DFT results

We ran r2SCAN+D3(BJ) on ZrTiTe4Br4 in C2 and found that its average distance from the Te site to the atoms in its nearest-neighbour shell is 2.669 angstrom.

We ran r2SCAN+D3(BJ) on BiPTe₂I₂ in Pm and found that its average distance from the Te site to the atoms in its nearest-neighbour shell is 2.754 angstrom.

When MgCd₂BeTe₄ in Pm is calculated with DFT (r2SCAN), the average distance from the Te site to the atoms in its nearest-neighbour shell is 2.701 angstrom.

When HgBiOTe in C2 is calculated with DFT (r2SCAN), the average distance from the Te site to the atoms in its nearest-neighbour shell is 2.717 angstrom.